DFT results

[r²SCAN (VASP)] gallium arsenide (F-43m), Sb_Ga at the ISF on the (111) plane, charge 0, relative to its site in the bulk (remark: not checked against measurements): site energy at 0.4 Å from the fault center toward the cation face (hexagonal stacking) = -0.264 eV, relative defect energy ΔE at a hexagonal (h) site 2.9 Å from the fault mid-plane towards the anion-polar face = -0.055 eV, E_seg (cubic stacking, 3.7 Å from the fault midplane toward the cation face) = -0.178 eV, E_seg (cubic stacking, 10.2 Å from the fault midplane toward the cation face) = -0.009 eV
[r²SCAN (VASP)] aluminum (Fm-3m), Mo_Al at the ISF on the (111) plane, relative to its site in the bulk (remark: not checked against measurements; the reference site may not be converged): site energy ΔE in a hexagonal (ABA) stacking environment, 1.2 Å from the central plane of the planar defect = -0.033 eV, E_seg (cubic stacking, 3.5 Å from the fault midplane) = 0.056 eV, E_seg (cubic stacking, 5.8 Å from the fault midplane) = -0.064 eV, E_seg (cubic stacking, 10.4 Å from the fault midplane) = -0.080 eV